{"compound": "wurtzite GaN", "system": "Sb substituting for Ga, charge +1, spin 1/2, about C3v symmetry, nucleus: Sb with 4 N at 2.07 to 2.12 Å, part of the defect, 2.12 Å from the atom with the most spin", "method": "r2SCAN on HSE06 geometries", "electric quadrupole coupling eQV_zz/h of the antimony-121 nucleus [MHz]": -13.3, "Voronoi spin population of the atom [electrons]": 0.192}
{"compound": "β-Si3N4", "space_group": "P63/m", "system": "Sb substituting for N, charge -1, spin 1/2, on the N site with 3 Si at a mean 1.74 Å, about Cs symmetry, nucleus: Sb with 3 Si at 2.36 to 2.39 Å, part of the defect, 2.36 Å from the atom with the most spin", "method": "HSE06", "remark": "this charge is never the stable one", "electric quadrupole coupling eQV_zz/h of the antimony-121 nucleus [MHz]": 387, "EFG asymmetry parameter η": 0.40, "Voronoi spin population of the atom [electrons]": 0.006, "s-orbital spin population in the atom's PAW sphere [electrons]": -0.001, "net p-electron spin within the atom's projector augmented-wave sphere [electrons]": -0.003, "d-projected spin magnetization within the atom's PAW sphere [electrons]": 0.004}
{"compound": "diamond cubic Si", "system": "substitutional Zn next to substitutional Sb, charge 0, spin 1/2, about Cs symmetry, nucleus: Sb with 3 Si at 2.54 Å and 1 Zn at 2.57 Å, part of the defect, 3.91 Å from the atom with the most spin", "method": "HSE06", "remark": "probably depends on the cell's size", "electric quadrupole coupling eQV_zz/h of the antimony-121 nucleus [MHz]": 298, "EFG asymmetry parameter η": 0.04, "Voronoi spin population of the atom [electrons]": 0.003, "s-orbital spin population in the atom's PAW sphere [electrons]": -0.001, "net p-electron spin within the atom's projector augmented-wave sphere [electrons]": 0.001, "d-projected spin magnetization within the atom's PAW sphere [electrons]": 0.003}